DFT results

compound; symmetry; system; theory; remark; result
the reaction OBO* → BO* + O* on Ru(0001); -; -; harmonic transition-state theory on optB88-vdW//rev-vdW-DF2; the same calculation in rev-vdW-DF2 missed its lab check on barriers; "log10 of the forward rate constant in s⁻¹ at 200 °C 0.8; log10 of the forward rate constant in s⁻¹ at 300 °C 2.9; log10 of the forward rate constant in s⁻¹ at 400 °C 4.3; log10 of the reverse rate constant in s⁻¹ at 300 °C, per site at unit coverages 4.0"
β-gallium oxide; C2/m, monoclinic; Zn dopant on a Ga site (Zn_{Ga}), charge 0, spin 1/2, on the Ga site with 4 O at a mean 1.84 Å, about Cs symmetry, nucleus: Ga with 4 O at 1.83 to 1.87 Å, 4.43 Å from the atom with the most spin, mean of 2 alike; DD-PBE0 on HSE06 geometries; -; "e²qQ/h for ⁶⁹Ga -15.3 MHz; Voronoi spin population of the atom 0.001 electrons"